Simulation summary

DFT-PBE predicts that YNb5VSn6 in Cmm2 has a formation energy of -0.29 eV/atom. DFT-PBE gives ordered TiNiSn0.25Ge0.25Si0.5 in #6 a formation energy of -0.62 eV/atom. DFT (LDA) gives HfSnTe4 in #10 (remark: doubtful: it includes the strain energy of another functional's geometry) a formation energy of -0.40 eV/atom. DFT-PBE gives In2Te2S in #8 a formation energy of -0.36 eV/atom. DFT (LDA) predicts that β-gallium monosulfide in #194 (remark: doubtful: it includes the strain energy of another functional's geometry) has a formation energy of -0.72 eV/atom. When it is measured, the formation enthalpy is -50 kcal/mol, or -1.08 eV/atom (298 K). DFT-PBEsol predicts that In3GaAlSb5 in R3m has a formation energy of -0.07 eV/atom. DFT (LDA) predicts that FeSb2 in Pnnm (remark: doubtful: it includes the strain energy of another functional's geometry) has a formation energy of -0.15 eV/atom. Experiment gives it a formation enthalpy of -15.1 kJ/mol, or -0.0522 eV/atom (298 K). PET-OMAD-S (machine-learned potential) gives ordered Ta0.5Nb0.5As0.5P0.5 in #44 a formation energy of -0.87 eV/atom. DFT-PBEsol gives Ni2Al5 in #12 a formation energy of -0.33 eV/atom. PBE+D3(BJ) predicts that a sheet of rhombohedral Bi2Se3 in R-3m (1 layer) has a formation energy of -0.33 eV/atom. SevenNet-l3i5 (machine-learned potential) gives AgPb3 in #225 a formation energy of 0.08 eV/atom. DFT-PBE gives LuAlO3 in R3c a formation energy of -3.24 eV/atom.